Computed values

Crystal  Space group  Functional  Result
KMg4(PO4)3  Pnnm  r2SCAN  splitting of the top two valence bands 0.00 eV
PtZnIn  F-43m  r2SCAN  volume per atom 19.6 Å³/atom